Simulation summary

At the r2SCAN, from the Fermi surface level, CoAl [P213] shows a mean plasma frequency of 1.91 eV.